InBaLiCl6 (11-20) surface (P312, #149), d_slab = 9.9 Å / DFT (PBEsol) / specific surface energy: 0.26 J/m^2
Pt9Zn2In (P4/mmm), neutral Pt vacancy (site 2 of 4), 24-atom cell / DFT (PBEsol) / DOS within ~0.4 eV of EF: 0.754 states/eV per atom